## bixbyite indium(III) oxide, zinc incorporated on the indium sublattice, indium site with C2 site symmetry, charge-neutral, 1 unpaired electron, 1e20 defects per cm³
r²SCAN + T-matrix and Boltzmann transport results
remark: this method missed its lab check; leaves out scattering by the defect's spin or reorientation; the change in the bonds probably reaches beyond the atoms calculated; sensitive to a small gap between the defect's levels
lattice thermal conductivity at 200 K: 20.5 W/(m K)
lattice thermal conductivity at 400 K: 9.15 W/(m K)
lattice thermal conductivity at 600 K: 6.14 W/(m K)

## wurtzite ZnO (P63mc), Rh on Zn's site, neutral, 3 unpaired electrons, 1e20 defects/cm³, averaged over directions
HSE06 (partly with r²SCAN force constants) + T-matrix and Boltzmann transport results
remark: the same calculation in r2SCAN missed its lab check; leaves out scattering by the defect's spin or reorientation
lattice thermal conductivity at 200 K: 55.5 W/(m K)
lattice thermal conductivity at 400 K: 27.1 W/(m K)
lattice thermal conductivity at 600 K: 17.6 W/(m K)